First-principles data

r2SCAN+rVV10 predicts that cubic TaN(100) with an orthorhombic Fe3Al2Si4(001) overlayer has an interfacial work of separation of 3.20 J m⁻², a shortest film–substrate distance of 1.92 Å and a contact potential difference Φ(Fe3Al2Si4) − Φ(TaN) of 0.915 eV.